Formula, Space group, Theory, Work function [eV]
SSc3Se3(100) slab, I4_132, r2SCAN meta-GGA, 3.9
NSc2(0001) slab, R-3m, r2SCAN meta-GGA, 4.3
Ag5AlZn4(105) slab, P4/mmm, r2SCAN meta-GGA, 4.6
CdPPd5(113) slab, P4/mmm, r2SCAN meta-GGA, 4.7